Calculated properties

A Ga atom (bonded to 5 O; 3.32 Å from the defect) at an O vacancy holding one H (charge -1; as H on metal; the missing O was bonded to 3 Ga; nearest metals Ga at 1.1 Å, Ga at 1.6 Å, Ga at 2.5 Å, Ga at 3.1 Å and Ga at 3.4 Å) in amorphous form of Ga2O3 was studied in LAK on r²SCAN geometries (remark: such values missed their lab check; a learned potential made the glass; metals trap two of the electrons, and in HSE06 such forms are almost never as stable as charge +1), where its ⁷¹Ga QCC (C_Q) equals -15.1 MHz.
A Ga atom (bonded to 5 O; 3.52 Å from the defect) at interstitial H (charge -1; as a hydroxyl; nearest metals Zn at 2.6 Å, Zn at 2.7 Å, In at 2.7 Å, In at 2.9 Å and Zn at 3.4 Å) in amorphous form of InGaZnO4 was studied in HSE06 on r²SCAN geometries (remark: such values missed their lab check; a learned potential made the glass; it may ionize in a larger cell; metals trap two of the electrons, and in HSE06 such forms are almost never as stable as charge +1), where its ⁷¹Ga QCC (C_Q) equals 17.2 MHz.
A Ga atom (bonded to 4 O; 3.16 Å from the defect) at interstitial H (charge -1; as H on metal; nearest metals Zn at 1.6 Å, Zn at 1.9 Å, Zn at 2.8 Å, Zn at 3.0 Å and In at 3.1 Å) in amorphous In-Ga-Zn oxide (In:Ga:Zn = 2:1:3) was studied in HSE06 on r²SCAN geometries (remark: such values missed their lab check; a learned potential made the glass; the structure isn't a minimum in HSE06; usually not the lowest form at this charge; the sign means little, as η is near 1), where its ⁷¹Ga QCC (C_Q) equals 6.7 MHz.
A Ga atom (bonded to 5 O; 3.24 Å from the defect) at interstitial H (charge -1; as a hydroxyl; nearest metals Ga at 2.4 Å, Zn at 2.4 Å, Zn at 2.7 Å, Zn at 3.1 Å and Zn at 3.2 Å) in amorphous Ga-Zn-O with Ga:Zn = 1:1 was studied in HSE06 on r²SCAN geometries (remark: such values missed their lab check; a learned potential made the glass; metals trap two of the electrons, and in HSE06 such forms are almost never as stable as charge +1; includes a lasting rearrangement of the glass; the sign means little, as η is near 1), where its ⁷¹Ga QCC (C_Q) equals -14.9 MHz.
A Ga atom (bonded to 4 O; 2.95 Å from the defect) at an O vacancy holding one H (charge +1; as H on metal; the missing O was bonded to 3 Ga; nearest metals Ga at 1.8 Å, Ga at 2.3 Å, Ga at 2.8 Å, Ga at 3.0 Å and Ga at 3.1 Å) in amorphous multicomponent oxide with In, Ga and Zn cations in a mole ratio of 1:4:1 was studied in r²SCAN (remark: such values missed their lab check; a learned potential made the glass), where its ⁷¹Ga QCC (C_Q) equals 23.2 MHz and its asymmetry parameter of the nuclear quadrupole interaction equals 0.64.
Within r²SCAN, a Ga atom (bonded to 4 O; 2.65 Å from the defect) at interstitial H (charge -1; as a hydroxyl; nearest metals Zn at 2.2 Å, In at 2.5 Å, In at 2.6 Å, Ga at 2.7 Å and Zn at 2.7 Å) in amorphous multicomponent oxide with In, Ga and Zn cations in a mole ratio of 2:2:1 (remark: such values missed their lab check; a learned potential made the glass; metals trap two of the electrons, and in HSE06 such forms are almost never as stable as charge +1; includes a lasting rearrangement of the glass) is found to have a ⁷¹Ga QCC (C_Q) of 14.4 MHz and an asymmetry parameter of the nuclear quadrupole interaction of 0.49.
A Ga atom (bonded to 4 O; 3.98 Å from the defect) at an O vacancy holding one H (charge +1; as H on metal; the missing O was bonded to 2 In, 1 Ga and 1 Zn; nearest metals Ga at 1.8 Å, In at 2.1 Å, Zn at 2.5 Å, In at 2.5 Å and In at 3.6 Å) in amorphous multicomponent oxide with In, Ga and Zn cations in a mole ratio of 2:3:1 was studied in HSE06 on r²SCAN geometries (remark: such values missed their lab check; a learned potential made the glass), where its ⁷¹Ga QCC (C_Q) equals 13.0 MHz.
A Ga atom (bonded to 4 O; 3.05 Å from the defect) at interstitial H (charge -1; as H on metal; nearest metals Ga at 1.7 Å, In at 1.9 Å, Zn at 2.2 Å, Ga at 3.0 Å and In at 3.4 Å) in amorphous multicomponent oxide with In, Ga and Zn cations in a mole ratio of 3:1:2 was studied in HSE06 on r²SCAN geometries (remark: such values missed their lab check; a learned potential made the glass; the structure isn't a minimum in HSE06; usually not the lowest form at this charge), where its ⁷¹Ga QCC (C_Q) equals 18.5 MHz.
Within HSE06 on r²SCAN geometries, a Ga atom (bonded to 4 O; 2.90 Å from the defect) at interstitial H (charge +1; as a hydroxyl; nearest metals Ga at 2.4 Å, Zn at 2.5 Å, Zn at 2.6 Å, Zn at 2.8 Å and Ga at 2.9 Å) in amorphous multicomponent oxide with In, Ga and Zn cations in a mole ratio of 1:1:2 (remark: such values missed their lab check; a learned potential made the glass) is found to have a ⁷¹Ga QCC (C_Q) of 17.4 MHz.
Within HSE06 on r²SCAN geometries, a Ga atom (neighbours O at 1.81, 1.84, 1.85 and 1.92 Å; nearest metal In at 3.09 Å; 2.06 Å from the defect) at an O vacancy (charge +2; the missing O was bonded to 1 In and 2 Ga; nearest metals Ga at 2.1 Å, In at 2.3 Å, Ga at 2.8 Å, In at 3.4 Å and Ga at 3.4 Å) in amorphous In-Ga-O with In:Ga = 3:1 (remark: such values missed their lab check; a learned potential made the glass; includes a lasting rearrangement of the glass) is found to have a ⁷¹Ga QCC (C_Q) of 19.8 MHz and an asymmetry parameter of the nuclear quadrupole interaction of 0.85.
Within LAK on r²SCAN geometries, a Ga atom (bonded to 4 O; 2.31 Å from the defect) at an O vacancy holding two H (charge +2; as one H on metal and a hydroxyl; the missing O was bonded to 2 Ga and 1 Zn; nearest metals Ga at 1.4 Å, Zn at 1.9 Å, Ga at 2.3 Å, Zn at 3.6 Å and Zn at 3.6 Å) in amorphous Ga-Zn oxide (Ga:Zn = 1:5) (remark: such values missed their lab check; a learned potential made the glass; includes a lasting rearrangement of the glass) is found to have a ⁷¹Ga QCC (C_Q) of 25.6 MHz.
Within LAK on r²SCAN geometries, a Ga atom (bonded to 5 O; 3.58 Å from the defect) at an O vacancy holding one H (charge -1; as H on metal; the missing O was bonded to 3 Ga; nearest metals Ga at 1.6 Å, Ga at 1.8 Å, Ga at 2.1 Å, Ga at 3.4 Å and Ga at 3.4 Å) in amorphous Ga-Zn-O with Ga:Zn = 5:1 (remark: such values missed their lab check; a learned potential made the glass; metals trap two of the electrons, and in HSE06 such forms are almost never as stable as charge +1) is found to have a ⁷¹Ga QCC (C_Q) of -13.6 MHz.
A Ga atom (bonded to 4 O at 1.79 to 1.90 Å) (the lower in coupling of 2 such) in amorphous multicomponent oxide with In, Ga and Zn cations in a mole ratio of 3:2:1 (defect-free, quenched sample 1) was studied in LAK on r²SCAN geometries (remark: such values missed their lab check; a learned potential made the glass), where its ⁷¹Ga QCC (C_Q) equals -19.2 MHz.
A Ga atom (bonded to 4 O at 1.80 to 1.86 Å) in amorphous In-Ga-O with In:Ga = 1:2 (defect-free, quenched sample 1) was studied in LAK on r²SCAN geometries (remark: such values missed their lab check; a learned potential made the glass), where its ⁷¹Ga QCC (C_Q) equals 19.6 MHz.
Within r²SCAN with semicore states, a Ga atom (bonded to 4 O at 1.83 to 1.85 Å) in amorphous Ga-Zn oxide (Ga:Zn = 1:2) (defect-free, quenched sample 1) (remark: such values missed their lab check; a learned potential made the glass) is found to have a ⁷¹Ga QCC (C_Q) of -8.0 MHz.
Within LAK on r²SCAN geometries, a Ga atom (bonded to 5 O; 3.97 Å from the defect) at an O vacancy (charge 0; the missing O was bonded to 3 In and 1 Zn; nearest metals In at 1.8 Å, In at 2.0 Å, Zn at 2.1 Å, In at 2.6 Å and Ga at 3.3 Å) in amorphous In-Ga-Zn oxide (In:Ga:Zn = 2:1:1) (remark: such values missed their lab check; a learned potential made the glass) is found to have a ⁷¹Ga QCC (C_Q) of -14.1 MHz.
A Ga atom (bonded to 4 O at 1.81 to 1.87 Å) in amorphous multicomponent oxide with In, Ga and Zn cations in a mole ratio of 1:3:6 (defect-free, quenched sample 4) was studied in r²SCAN (remark: such values missed their lab check; a learned potential made the glass), where its ⁷¹Ga QCC (C_Q) equals 6.5 MHz and its asymmetry parameter of the nuclear quadrupole interaction equals 0.42.
A Ga atom (bonded to 4 O; 3.69 Å from the defect) at an O vacancy (charge 0; the missing O was bonded to 2 In and 1 Ga; nearest metals In at 1.6 Å, Ga at 1.9 Å, In at 2.0 Å, Ga at 3.2 Å and Ga at 3.2 Å) in amorphous multicomponent oxide with In, Ga and Zn cations in a mole ratio of 1:3:2 was studied in r²SCAN (remark: such values missed their lab check; a learned potential made the glass), where its ⁷¹Ga QCC (C_Q) equals -16.3 MHz and its asymmetry parameter of the nuclear quadrupole interaction equals 0.84.
A Ga atom (bonded to 4 O; 3.85 Å from the defect) at interstitial H (charge -1; as a hydroxyl; nearest metals Ga at 2.5 Å, Zn at 2.7 Å, In at 2.8 Å, Ga at 3.4 Å and Zn at 3.6 Å) in amorphous multicomponent oxide with In, Ga and Zn cations in a mole ratio of 1:1:4 was studied in LAK on r²SCAN geometries (remark: such values missed their lab check; a learned potential made the glass; metals trap two of the electrons, and in HSE06 such forms are almost never as stable as charge +1; includes a lasting rearrangement of the glass), where its ⁷¹Ga QCC (C_Q) equals -16.5 MHz.
A Ga atom (bonded to 4 O at 1.84 to 1.94 Å) in amorphous In-Ga oxide (In:Ga = 1:5) (defect-free, quenched sample 2) was studied in r²SCAN with semicore states (remark: such values missed their lab check; a learned potential made the glass), where its ⁷¹Ga QCC (C_Q) equals 13.9 MHz.
A Ga atom (bonded to 5 O at 1.84 to 2.22 Å) in amorphous multicomponent oxide with In, Ga and Zn cations in a mole ratio of 1:2:1 (defect-free, quenched sample 3) was studied in LAK on r²SCAN geometries (remark: such values missed their lab check; a learned potential made the glass), where its ⁷¹Ga QCC (C_Q) equals 18.2 MHz.
A Ga atom (bonded to 4 O at 1.81 to 1.92 Å) in amorphous Ga-Zn-O with Ga:Zn = 2:1 (defect-free, quenched sample 2) was studied in r²SCAN with semicore states (remark: such values missed their lab check; a learned potential made the glass), where its ⁷¹Ga QCC (C_Q) equals 12.5 MHz.
A Ga atom (bonded to 4 O; 3.03 Å from the defect) at interstitial H (charge -1; as H on metal; nearest metals In at 1.9 Å, In at 2.0 Å, Ga at 2.8 Å, Ga at 3.0 Å and In at 3.1 Å) in amorphous In-Ga-Zn oxide (In:Ga:Zn = 10:1:1) was studied in LAK on r²SCAN geometries (remark: such values missed their lab check; a learned potential made the glass; usually not the lowest form at this charge), where its ⁷¹Ga QCC (C_Q) equals 8.7 MHz.